Cs2SeS (Imm2) was studied in r²SCAN+rVV10, where its density equals 3.53 g/cm³, its energy above competing phases equals 40 meV/atom and its cohesive energy equals 2.96 eV/atom.

Ac4 Ge1 Te3 (Cmmm, orthorhombic) was studied in LDA, where its density equals 8.11 g/cm³, its energy above competing phases equals 4 meV/atom and its states at Fermi level equals 0.40 per eV per atom.

Ga1 Si1 Ti1 (Cmcm, orthorhombic) was studied in r²SCAN, where its density equals 5.40 g/cm³, its energy above competing phases equals 26 meV/atom, its cohesive energy equals 4.57 eV/atom and its states at Fermi level equals 0.50 per eV per atom.

Within r²SCAN+U, As2 Ni3 O8 (P2₁/c, monoclinic) is found to have a density of 5.08 g/cm³ and an energy above competing phases of 19 meV/atom. Measurements on As2 Ni3 O8 (xanthiosite, P21/c) find a density of 5.47 g/cm³.

Au1 Cu7 N16 P8 (I4̄, tetragonal) was studied in B3LYP, where its density equals 5.70 g/cm³ and its energy above competing phases equals 109 meV/atom.

TiMoN2 (P63/mmc) was studied in r²SCAN, where its density equals 7.33 g/cm³, its energy above competing phases equals 201 meV/atom, its cohesive energy equals 6.01 eV/atom and its states at Fermi level equals 0.69 per eV per atom.

Within r²SCAN, Ir2 Mn1 (C2/m, monoclinic) is found to have a density of 17.37 g/cm³, an energy above competing phases of 45 meV/atom, a cohesive energy of 6.11 eV/atom and a states at Fermi level of 0.74 per eV per atom.

Within r²SCANh, Al15 Cu1 O32 Zn8 (R3̄m, rhombohedral) is found to have a density of 4.75 g/cm³ and an energy above competing phases of 0 meV/atom.

Bi2 Mo1 O6 (Cmce, orthorhombic) was studied in r²SCAN, where its density equals 8.41 g/cm³, its energy above competing phases equals 59 meV/atom and its cohesive energy equals 4.71 eV/atom. As measured, Bi2 Mo1 O6 (γ, koechlinite, Pca21) has a density of 8.26 g/cm³ (pycnometry).

β-BBO (BaB₂O₄) was studied in r²SCAN, where its density equals 3.83 g/cm³, its energy above competing phases equals 8 meV/atom and its cohesive energy equals 6.58 eV/atom. Measurements on it find a density of 3.85 g/cm³ (β, single crystal).

Fe1 Pt2 (I4/mmm, tetragonal) was studied in r²SCAN, where its density equals 17.18 g/cm³, its energy above competing phases equals 5 meV/atom, its cohesive energy equals 5.65 eV/atom and its states at Fermi level equals 0.57 per eV per atom.

Within r²SCAN, MgPt6Cu (Fm-3m) is found to have a density of 17.63 g/cm³, an energy above competing phases of 11 meV/atom, a cohesive energy of 5.33 eV/atom and a states at Fermi level of 0.78 per eV per atom.

Ba1 Ge3 O4 (P6̄2c, hexagonal) was studied in r²SCAN, where its density equals 5.12 g/cm³, its energy above competing phases equals 110 meV/atom and its cohesive energy equals 4.93 eV/atom.

Mo1 Ru2 V3 (P3̄m1, trigonal) was studied in r²SCAN, where its density equals 9.17 g/cm³, its energy above competing phases equals -4 meV/atom, its cohesive energy equals 5.69 eV/atom and its states at Fermi level equals 0.84 per eV per atom.

Within r²SCAN, inverse Heusler Fe2CoSi (F-43m) is found to have a density of 7.67 g/cm³, an energy above competing phases of 13 meV/atom, a cohesive energy of 4.99 eV/atom and a states at Fermi level of 0.55 per eV per atom.

K2 P2 Pd3 (P2₁/c, monoclinic) was studied in r²SCAN, where its density equals 4.91 g/cm³, its energy above competing phases equals 9 meV/atom, its cohesive energy equals 3.50 eV/atom and its states at Fermi level equals 0.31 per eV per atom.